{"compound": "4H-SiC(0001), with one H on each top Si atom, after replacing 1.0 H per nm² by F", "system": "removal of one surface atom as SiF(g), 0.98 nm² surface cell", "method": "rev-vdW-DF2//r2SCAN+rVV10", "remark": "not checked against measurements; an upper bound; on the hexagonally stacked one of this polytype's two terraces", "lowest removal energy found among the sites, with any ligands supplied by the surface [eV]": 9.36}
{"compound": "Cl at the Rh(111)/N-terminated wurtzite AlN(0001̄) coincidence interface", "system": "interfacial solute density of one atom per 0.75 nm², 4:3 surface cells in coincidence at 30°, AlN side strained by -0.1% and -0.1%", "method": "r2SCAN", "remark": "this method missed its lab check; an idealized interface, with no sites tried inside the AlN", "Rice-Wang change in work of separation per solute atom, solute on the Rh fracture surface (negative if embrittling) [eV]": -3.33, "change in work of separation per unit area (solute on the Rh fracture surface) [J/m^2]": -0.71}